Within r2SCAN, SrAgTaS4 (#11) is found to have an atomic volume of 25.3 Å3/atom. Sr3Au2Ge2 (C2/m) was studied in r2SCAN, where its atomic volume equals 27.9 Å3/atom. Within SCAN+rVV10, Mg3Se2Te (#8) is found to have an atomic volume of 28.2 Å3/atom. Within PBEsol, Ni2Co3Cu3Al8 (#38) is found to have an atomic volume of 12.0 Å3/atom.